DFT results

- Na3Bi3Se4S2 [P-3m1], element: Bi: r²SCAN, initial state alone mean initial-state estimate of the Bi 4f7/2 binding energy 156.97 eV, range of the initial-state estimates of Bi 4f7/2 over the sites 0.34 eV
- chalcopyrite BeSiAs2 [I-42d]: HSE06+D3 magnetic moment 0.00 μB per atom
- (100) La2TaVO6 surface [P21/c, monoclinic]: r²SCAN surface energy 0.93 J/m²
- SrLa2O4 [Pnma, orthorhombic], Ca-on-La substitution: derived from HSE06, and from the study of a defect (r²SCAN, against HSE06's band edges, with one trapped carrier's self-interaction removed) distance of the dopant's acceptor level from the nearer band edge 0.80 eV